DFT results

Formula & Space group & Functional & Cell volume per atom [Å³/atom] \\
\hline
AgCuHgSiSe4 & I-4, No. 82 & HSEsol & 23.4 \\